Calculated properties

cleavage of the SiHFI–Br bond in gas-phase SiHFBrI was studied in r2SCAN-D4//ωB97X-D3(BJ) (remark: not checked against measurements), where its bond dissociation energy (BDE) at 0 K equals 3.92 eV. Within B2GP-PLYP-D3(BJ)//ωB97X-D3(BJ), the gas-phase dissociation Ti(allyl)Cl3 → TiCl3 + allyl (remark: not checked against measurements) is found to have a bond dissociation energy (BDE) at 0 K of 2.03 eV. Within ωB97M-V//ωB97X-D3(BJ), cleavage of the CaI–I bond in gas-phase CaI2 (remark: not checked against measurements) is found to have a bond dissociation energy (BDE) at 0 K of 3.68 eV. cleavage of the MoO2Cl–H bond in gas-phase MoO2HCl was studied in PBE0-D3(BJ)//ωB97X-D3(BJ) (remark: not checked against measurements), where its bond dissociation energy (BDE) at 0 K equals 2.86 eV. Within r2SCAN-D4//ωB97X-D3(BJ), the gas-phase dissociation GeMe3(OH) → GeMe3 + OH (remark: not checked against measurements) is found to have a bond dissociation energy (BDE) at 0 K of 4.39 eV. Within r2SCAN-D4//ωB97X-D3(BJ), cleavage of the SiH(CF3)–H bond in gas-phase SiH2(CF3) (remark: not checked against measurements) is found to have a bond dissociation energy (BDE) at 0 K of 3.10 eV. Within B2GP-PLYP-D3(BJ)//ωB97X-D3(BJ), the gas-phase dissociation Rh(C5Me5)(cod) → Rh(C5Me5) + cod (cod: 1,5-cyclooctadiene) (remark: not checked against measurements) is found to have a bond dissociation energy (BDE) at 0 K of 4.47 eV. Within r2SCAN-D4//ωB97X-D3(BJ), cleavage of the ZrCl–Br bond in gas-phase ZrClBr (remark: not checked against measurements; a ground state's spin is unsure) is found to have a bond dissociation energy (BDE) at 0 K of 4.65 eV.